First-principles data

Task: estimate the r2SCAN+U result for YbMn2SbO6 [P21/c].
Answer: Yb-projected spin moment magnitude from a calculation with spin-orbit coupling 0.84 μ_B and Mn-projected spin moment magnitude from a calculation with spin-orbit coupling 4.16 μ_B

Task: estimate the r2SCAN meta-GGA result for MnFeAl2 [Cmmm].
Answer: σ_abs/V for a small spherical nanoparticle in water at λ = 400–700 nm 13 μm²/μm³ and σ_abs/V for a small spherical nanoparticle in water at λ = 700–1350 nm 4.8 μm²/μm³

Q: What does r2SCAN+rVV10 give for Rb2GeOSeS [C2/m]?
A: The shortest Ge–O bond length is 1.85 Å, the shortest Ge–S bond length is 2.15 Å, the shortest Ge–Se bond length is 2.29 Å, the shortest Rb–O bond length is 3.16 Å and the shortest Rb–S bond length is 3.25 Å.

Q: What does r2SCAN+U+rVV10 give for alpha-MnCl2·4H2O?
A: The Cl 3p electron count per atom (filled states) is 5.7 and the occupied Cl 3p band centre relative to the VBM is -1.91 eV.